Computed values

formula  symmetry  case  theory  remark  result
α-cristobalite SiO2(101) with 4.9 Q3 silanols (single Si-OH) per nm²  -  reaction O-SiH3* + H2O2 → O-SiH2(OH)* + H2O (oxidant's insertion; following O-H* + SiH3(NiPr2) → O-SiH3* + HNiPr2; the grafted Si is bonded to one O of the surface), surface cell area 1.63 nm²  transition-state theory on ωB97M-V//r²SCAN+rVV10  not checked against measurements  log10(k/s⁻¹) from the adsorbed state at 100 °C -7.0; log10(k/s⁻¹) from the adsorbed state at 200 °C -3.1
AlP (F-43m) with Mg replacing 3.12% of the Al atoms (7.6×10²⁰ cm⁻³)  -  non-SOC calculation, ordered array of neutral impurities, host at its undoped r2SCAN lattice constants  LAK on r²SCAN geometries  not checked against measurements  hole Fermi energy (E_v − E_F) with the acceptors replaced by host atoms and their holes compensated by jellium 0.128 eV
a-In–Ga–Zn–O with cation ratio In:Ga:Zn = 1:2:1  -  Zn atom (bonded to 5 O at 1.94 to 2.23 Å), sample 5, generated by quenching, no defect introduced  HSE06 on r²SCAN geometries  such values missed their lab check; a learned potential made the glass  ⁶⁷Zn quadrupolar coupling constant C_Q -14.0 MHz
monoclinic HfO2 (-111) surface after fluorination (18.3 × 10¹⁴ F atoms/cm²)  -  Hf atom (bonded to 4 N, and to F of the surface) of intact adsorbed Hf(NEtMe)4, coverage 0.76 × 10¹⁴ cm⁻²  PBEsol ΔSCF on r²SCAN+rVV10 geometries  its lab check passed, but had no case like this; the surface is metastable, as it has a lower form; its calibration, in a metal, may not carry over; a bond of the surface opens; less sure for a transition metal in a compound  Hf 4f7/2 binding energy (referenced to the vacuum level of the adsorbate-free surface, calibrated to one measured line) 21.26 eV
α-Al2O3  R-3c  Ca on Al's site next to Mg on Al's site, charge -1, spin 1/2, about C1 symmetry  DD-PBE0 on HSE06 geometries  -  total aluminum spin population -0.01 electrons; total calcium spin population 0.02 electrons; total magnesium spin population -0.01 electrons; total oxygen spin population 1.00 electrons
Al(111)-supported Pd2 cluster  -  minimum-energy configuration found, non-reacted with the surface  RPBE  the same calculation in r2SCAN+rVV10 missed its lab check; this method wrongly makes the bulk metal magnetic  per-atom energy with the bulk metal as zero -0.65 eV
gallium arsenide  -  carbon–silicon defect pair (C_As–Si_Ga), charge 0, C3v symmetry, local vibrational mode: the 3rd highest of 4, 2-fold degenerate  DFT (r2SCAN)  -  change in harmonic wavenumber when the defect's silicon-28 atom is replaced by silicon-30 -9.1 cm⁻¹; ¹²C→¹³C isotope shift of the harmonic frequency for the defect's C atom -0.4 cm⁻¹
amorphous Ga-Zn-O with Ga:Zn = 1:1  -  H atom (neighbours Ga at 1.53 Å (which has 3 O); nearest O at 2.16 and 2.76 Å) at an O vacancy with one H 3.9 Å away (charge -1; as H on metal; the missing O was bonded to 3 Ga; the metals nearest to the vacant site are Ga at 1.3 Å, Ga at 1.5 Å, Zn at 1.8 Å, Zn at 3.2 Å and Zn at 3.3 Å)  DFT (r2SCAN)  such values missed their lab check, which had only other elements; a learned potential made the glass; metals trap two of the electrons  ²H NMR quadrupolar coupling parameter C_Q 0.079 MHz; quadrupolar asymmetry 0.03